DFT results

When C diffusion along the (21-31) twin boundary in hcp Ru is calculated with RPBE (remark: the same calculation in r2SCAN missed its lab check), the carbon interstitial migration energy in the [$\bar{1}$2$\bar{1}$$\bar{3}$] direction is 0.38 eV and the migration barrier of the interstitial C (in the plane, perpendicular to [-12-1-3]) is 1.20 eV.
When C diffusion along the coincidence interface of Ru(0001) with N-terminated WC-type TaN(0001) (lattices matched 16:13 by surface cells, in-plane rotation 13.9°, TaN lattice strained to fit by 2.2% and 2.2%) is calculated with r2SCAN (remark: this method missed its lab check; an idealized interface), the carbon interstitial migration energy in the [2$\bar{1}$$\bar{1}$0] direction is 1.59 eV and the carbon interstitial migration energy in the [01$\bar{1}$0] direction is 1.59 eV.